First-principles data

AlP (F-43m) at 6.25% Cd occupancy of the Al site (1.5×10²¹ Cd atoms per cm³), periodically repeated neutral dopants, lattice constants fixed at the undoped r2SCAN values, no SOC; r²SCAN (remark: the same calculation in HSE06 missed its lab check); theoretical change in the band gap on doping (between the host-like band edges) -0.106 eV
amorphous InGaO_x (In/Ga = 1/5), O atom (bonded to 2 In and 1 Ga; 3.30 Å from the defect) at an O vacancy holding two H (charge 0; as two H on metals; the missing O was bonded to 3 Ga; nearest metals Ga at 1.9 Å, Ga at 2.0 Å, Ga at 2.1 Å, Ga at 3.7 Å and Ga at 3.9 Å); r²SCAN (remark: not checked against measurements; a learned potential made the glass; with the core hole its sign may differ); initial-state O 1s binding-energy shift (relative to its element's mean in the defect-free film) 0.19 eV; initial-state O 1s binding-energy shift (relative to the same atom without the defect) 0.10 eV
Hf [P63/mmc], Ru on Hf's site at the I2 stacking fault on (0001); r²SCAN; distance from Ru to its nearest atom (on the site nearest the fault plane) 2.574 Å; distance from Ru to its nearest atom (far from the fault) 2.628 Å; relaxation volume (far from the fault) -8.0 Å³
gas-phase conversion of MoO₂(CH₃O)Br to MoO₂(CH₃O)₂ via protonolysis by CH₃OH with release of HBr; r2SCAN-D4//ωB97X-D3(BJ) (remark: the same calculation in ωB97M-V missed its lab check on transition metals' reaction enthalpies); reaction enthalpy at 298 K 17.7 kJ/mol
gas-phase reaction AlMeCl2(NHMe2) → AlMeCl2 + HNMe2; a collision-limit estimate on ωB97M(2)//PBE0-D3(BJ) (remark: not checked against measurements); log10 of an upper bound on the high-pressure rate constant in s⁻¹ (200 °C) 1.9; log10 of an upper bound on the high-pressure rate constant in s⁻¹ (300 °C) 4.8; log10 of an upper bound on the high-pressure rate constant in s⁻¹ (400 °C) 6.9
GaN(101̄0) facet whose top Ga atoms each carry one NH₂ and whose top N atoms each carry one H, etch step *Ga + *NH2 + HCl(g) + H2O(g) → *Ga-Cl + H2O(g) + NH3(g) (HCl turning NH2 into NH3, with H2O as the proton's relay), 0.99 nm² slab model; r2SCAN+rVV10 (remark: the saddle covers only a later part of the step; so low a frequency is only rough); lower bound on the transition state's imaginary frequency 110 cm-1
amorphous In-Ga-Zn oxide (In:Ga:Zn = 1:4:1), O atom (neighbours Ga at 1.87 Å (which has 4 O), Zn at 1.89 Å (4 O), Ga at 1.90 Å (5 O)), defect-free, quenched sample 5, 1 eV broadening, energy scale calibrated to ZnO's measured peak; r2SCAN with a full core hole (remark: not checked against measurements; a learned potential made the glass); peak cross-section of the O K-edge absorption (1st of 2 peaks) 1.42 Mb; peak cross-section of the O K-edge absorption (2nd of 2 peaks) 0.44 Mb
amorphous Al2O3 on amorphous InGaZn4O7, Al atom (bonded to 4 O at 1.69 to 1.95 Å; 3.2 Å from the defect's centre; 0.3 Å into the amorphous InGaZn4O7 from the interface) at an O vacancy (charge 0; 1.0 Å into the amorphous InGaZn4O7 from the interface) in a stack; PBEsol ΔSCF on HSE06 geometries (remark: atoms' shifts narrowly missed their lab check; one small model of the interface; includes a wider rearrangement of the stack; atoms move off their sites; the frozen core made Al's shifts 12% off in test molecules); core-level Al 2p binding-energy shift (relative to the same atom without the defect) 0.38 eV; initial-state part of the Al 2p shift (relative to the same atom without the defect) 0.43 eV; final-state (screening) part of the Al 2p shift (relative to the same atom without the defect) -0.05 eV